compound, symmetry, method, remark, E_form [eV per atom]
VCu3, Pmmn, MS2, doubtful: it includes the strain energy of another functional's geometry, 0.13
Li2Ba2AsBi, Amm2, TPSS, doubtful: it includes the strain energy of another functional's geometry, -0.97